First-principles data

Formula & Symmetry & Theory & Remark & Total magnetic moment per atom [μB/atom] & experimental value \\
\hline
A15 Cr3Si & - & revTPSS & - & 0.00 & - \\
Ni3S2 & R32 & MS2 & in its own antiferromagnetic order & 0.00 & - \\
EuPd2Si2 & No. 139 & rVV10 & in its own antiferromagnetic order & 0.00 & - \\
AlB2-type B2Mn & - & r2SCAN0 & in its own antiferromagnetic order & 0.00 & saturation moment per atom = 0.0833 μB (AlB2 type, bulk magnetic measurements) \\
C15 HfZn2 & No. 227 & AM05 & - & 0.16 & - \\
GdRu2 & P63/mmc & rev-vdW-DF2 & - & 2.28 & saturation moment per atom = 2.1 μB (MgZn2 type, 0 K) \\
pyrite-type NiSe2 & No. 205 & optB88-vdW & - & 0.00 & - \\
CeRu4P12 & Im-3 & optB86b-vdW & - & 0.00 & - \\